Computed values

According to r²SCAN, the (001) facet of orthorhombic InCl (Cmcm) (11.2 Å film) has a surface energy σ of 0.15 J/m^2.
According to LDA, the (010) facet of cotunnite (PbCl2) (Pnma) (6.7 Å film) (remark: doubtful: it includes the strain energy of another functional's geometry) has a surface energy σ of 0.45 J/m^2.
At the MEAM (force field) level, the (110) facet of tetragonal MnFe (P4/mmm) (5.1 Å film) shows a surface energy σ of 1.97 J/m^2.
According to PET-MAD-S 1.6 (machine-learned potential), the (100) facet of tetragonal BaRhAgAs2 (I-4m2) (6.7 Å film) has a surface energy σ of 0.68 J/m^2.
At the LDA level, the (11-20) facet of rhombohedral SiTiN2 (R-3m) (4.2 Å film) (remark: doubtful: it includes the strain energy of another functional's geometry) shows a surface energy σ of 2.99 J/m^2.
According to r²SCAN, the (010) facet of orthorhombic AlNbO4 (Pbcn) (11.3 Å film) has a surface energy σ of 1.20 J/m^2.
According to GGA-PBEsol, the (11-20) surface of Al2NP (R3m) (8.6 Å film) has a surface energy σ of 0.53 J/m^2.
According to optB88-vdW, the (100) facet of orthorhombic Ga2AlSb3 (Imm2) (8.7 Å film) (remark: doubtful: it includes the strain energy of another functional's geometry) has a surface energy σ of 0.62 J/m^2.